Computed values

We ran r²SCAN on a Pb-on-Al substitution (Pb_Al) in HfTi2Al4 (space group I4/mmm) (1 in 16) and found that its a-axis length is 6.695 Å, its c is 5.382 Å, its average of the 9 shortest interatomic distances from the doping site is 2.864 Å and its ΔV/V (per-atom volumes) is 1.751 %.
We ran HSE06 on Ca6S5 (space group C2/m) and found that its a-axis length is 6.959 Å, its b is 12.05 Å, its c is 6.960 Å, its calculated density is 2.418 g/cc, its average nearest-neighbor distance ⟨dNN⟩ is 2.841 Å and its interaxial angle β in the conventional cell is 109.5 degrees.
When α-beryllia is calculated with r²SCAN, the a-axis length is 2.694 Å and the c is 4.376 Å. Experimentally, it has a = 2.69, c = 4.39 Å (wurtzite, 293 K).
We ran r²SCAN on a Hg-on-Ag substitution (Hg_Ag) in delafossite silver aluminum oxide (space group R-3m) (1 in 7) and found that its a-axis length is 2.883 Å, its c is 18.63 Å, its average of the 2 shortest interatomic distances from the doping site is 2.266 Å and its ΔV/V (per-atom volumes) is 1.504 %.
When YFeCo3B (space group P6/mmm) is calculated with r²SCAN, the a-axis length is 5.039 Å and the c is 6.777 Å. Experiment gives it a = 5.066, c = 6.859 Å (CeCo4B type, 298 K).
When La substituting for Y in YPd5Te (space group P4/mmm) (1 in 4) is calculated with PBEsol, the a-axis length is 4.155 Å, the c is 7.296 Å, the average of the 12 shortest interatomic distances from the doping site is 2.931 Å and the ΔV/V (per-atom volumes) is 1.115 %.
We ran r²SCAN on a Sn-on-Nb substitution (Sn_Nb) in Nb4O5 (space group P4_2/nmc) (1 in 16) and found that its a-axis length is 6.669 Å, its c is 4.856 Å, its average of the 5 shortest interatomic distances from the doping site is 2.191 Å and its ΔV/V (per-atom volumes) is 1.161 %.
We ran r²SCAN on a Br-on-Te substitution (Br_Te) (site 3 of 4) in Mg3Zn5Se4Te4 (space group Pm) (1 in 8) and found that its a-axis length is 10.14 Å, its b is 4.286 Å, its c is 10.13 Å, its average of the 4 shortest interatomic distances from the doping site is 2.925 Å and its ΔV/V (per-atom volumes) is 1.211 %.
When Zr3PtPd2Zn3 (space group P31m) is calculated with r²SCAN, the a-axis length is 7.145 Å and the c is 3.533 Å.
We ran HSE06 on FrLi2As (space group Pmmn) and found that its a-axis length is 4.502 Å, its b is 7.138 Å, its c is 6.875 Å, its calculated density is 4.687 g/cc, its average nearest-neighbor distance ⟨dNN⟩ is 2.847 Å and its minimum atomic pair distance r_min is 2.613 Å.
When V3Al (space group Cmmm) is calculated with r²SCAN, the a-axis length is 3.069 Å, the b is 4.237 Å and the c is 8.428 Å.
We ran r2SCAN+rVV10 on a Ni-on-Se substitution (Ni_Se) (site 2 of 2) in gamma-indium monoselenide (space group R3m) (1 in 14) and found that its a-axis length is 3.997 Å, its c is 24.36 Å, its average of the 3 shortest interatomic distances from the doping site is 2.570 Å and its ΔV/V (per-atom volumes) is -4.758 %.